First-principles data

| crystal | system | functional | remark | core-level Mo 3d5/2 binding energy (from the Fermi level, calibrated to one measured line) [eV] | core-level Mo 3d5/2 binding-energy shift (relative to the substrate's own line) [eV] | initial-state part of the Mo 3d5/2 shift (relative to the substrate's own line) [eV] | final-state (screening) part of the Mo 3d5/2 shift (relative to the substrate's own line) [eV] |
|---|---|---|---|---|---|---|---|
| Mo(110), with half a layer of O in threefold hollows (2×1) | surface Mo atom (bonded to O and 10 Mo, and to 2 C of the adsorbate; 0.9 Å below the adsorbate-free surface's top heavy atom) beside intact adsorbed tricarbonyl(1,3-cyclohexadiene)ruthenium, coverage 0.89 per nm² | r2SCAN ΔSCF on r2SCAN+rVV10 geometries | its lab check passed, but had no case like this; at best metastable, as a reacted form is lower | 228.41 | 0.51 | 0.66 | -0.15 |